Q: What does DFT-PBE give for CdBeSSe [P3m1] (remark: without LO-TO splitting)?
A: The highest phonon wavenumber at q = 0 (without LO–TO splitting) is 505 1/cm.

Q: What does DFT-PBEsol give for pyrite-type MgTe2 [Pa-3] (+3% biaxial strain in the (111) plane) (remark: without LO-TO splitting)?
A: The highest phonon wavenumber at q = 0 (without LO–TO splitting) is 216 1/cm.

Task: estimate the DFT-PBEsol result for LiNa2CuSe2 [P-6m2] (remark: without LO-TO splitting).
Answer: highest phonon wavenumber at q = 0 (without LO–TO splitting) 460 1/cm

Q: What does DFT (LDA) give for MgZnBiI [P3m1] (remark: without LO-TO splitting)?
A: The highest phonon wavenumber at q = 0 (without LO–TO splitting) is 292 1/cm.

Q: What does PET-MAD-S 1.6 (machine-learned potential) give for Ca2Pb3Ge3 [P-4m2] (remark: without LO-TO splitting)?
A: The highest phonon wavenumber at q = 0 (without LO–TO splitting) is 185 1/cm.

Task: estimate the DFT (LDA) result for PbCdI4 [P3m1] (+2.4% isotropic strain within the (0001) plane) (remark: without LO-TO splitting).
Answer: highest phonon wavenumber at q = 0 (without LO–TO splitting) 136 1/cm

Task: estimate the DFT (LDA) result for HgZnS2 [P3m1] (remark: without LO-TO splitting).
Answer: highest phonon wavenumber at q = 0 (without LO–TO splitting) 344 1/cm

Q: What does DFT-PBEsol give for Hf2ZrO6 [Immm] (remark: without LO-TO splitting)?
A: The highest phonon wavenumber at q = 0 (without LO–TO splitting) is 662 1/cm.